hybrid DFT (HSE06) gives a copper-on-zirconium substitution in monoclinic zirconia (space group P2₁/c, no. 14) (charge +1, spin 1, about C1 symmetry, nucleus: O with 1 Cu at 1.80 Å and 2 Zr at 2.10 to 2.23 Å, 2.6 Å from the atom with the most spin) (remark: a lower, rearranged state exists) a local p-channel spin population (PAW-sphere projection) of 0.035 electrons. r2SCAN+rVV10 gives a free-standing (001) film of 6 cation layers cut from polar orthorhombic (Pca21) Hf0.5Zr0.5O2 (polar axis c, Hf and Zr in alternate planes, with 1 × (NH2⁻ added on the positive face and H⁺ added on the negative face) per 26 Å² cell) (remark: not checked against measurements) an average bond distance in metal layer 1 counting from the positively polarised surface of 2.086 Å, an average bond distance in metal layer 2 counting from the positively polarised surface of 2.143 Å, an average bond distance in metal layer 3 counting from the positively polarised surface of 2.141 Å, an average bond distance in metal layer 4 counting from the positively polarised surface of 2.141 Å, an average bond distance in metal layer 5 counting from the positively polarised surface of 2.140 Å and an average bond distance in metal layer 6 counting from the positively polarised surface of 2.100 Å. DFT (r2SCAN) predicts that a Zn atom (bonded to 4 O; 3.77 Å from the defect) at interstitial H (charge +1; as a hydroxyl; nearest metals In at 2.6 Å, In at 2.7 Å, Zn at 3.0 Å, Zn at 3.6 Å and Zn at 3.8 Å) in underdense amorphous InGaZnO₄ of density 4.75 g/cm³ (remark: not checked against measurements; a learned potential made the glass; without the cell's charged background, about 0.2 eV higher per unit of positive charge; with the core hole its sign may differ) has an initial-state chemical shift of the Zn 1s binding energy from its mean in the defect-free film of -0.26 eV and an initial-state Zn 1s core-level shift (CLS) from the same atom's binding energy in the pristine structure of 0.08 eV. r2SCAN+rVV10 gives (Ba + F)-doped rutile TiO₂ (8-f.u. cell, 1 Ti replaced with Ba, 2 O replaced with F) (lowest arrangement found, stress-free, space group Imm2, the ideal rutile cell's axes a ≤ b) (remark: not checked against measurements; the rutile cell is partly reconstructed; undoped rutile TiO2 comes out much too soft; includes local shifts around the defects) an average polar shift of Ti in the a direction of 0.014 Å, an average polar displacement of Ti along b of 0.014 Å, an average Ti polar off-centering along c of 0.000 Å and a P_ion (formal charges) of 7.9 μC/cm². RPBE-D3//r2SCAN+rVV10 predicts that pyridine adsorbed on bare AlN(10-10) (coverage 1.08 per nm², intact) (remark: not checked against measurements) has an energy of adsorption, negative when adsorption is favorable of -1.76 eV. HSE06 at r2SCAN's lattice gives a complex of the hydrogen interstitial and a nitrogen-on-oxygen substitution in low quartz (silica) (charge 0, C1 symmetry, local vibrational mode: the highest of 3, mainly a stretch of N-H) a harmonic wavenumber ν̃ of 3540 1/cm. RPBE//rev-vdW-DF2 predicts that the dissociation of adsorbed SiCl₃ to adsorbed SiCl₂ and Cl on Sc/Si-terminated ScSi(010) (unit cell with c < a < b) (remark: the program warned about an electronic state; the saddle has no imaginary mode on a rigid slab; the barrier may be too low, as DFT didn't follow the whole path) has an energy barrier for the surface reaction from the adsorbed initial state of 0.01 eV. TASK predicts that an O vacancy near the interface of amorphous Al2O3 on amorphous In3GaZn2O8 (1.3 Å into the amorphous In3GaZn2O8 from interface 1) (remark: one site in one model; the glass itself may hold the carrier; a nearby site is lower; a lower state of another sort isn't counted; a lower structure may be missing; the same calculation in HSE06 missed its lab check) has a trap energy ET − EV for the +2/0 transition, with respect to the a-In₃GaZn₂O₈ valence band of 1.92 eV.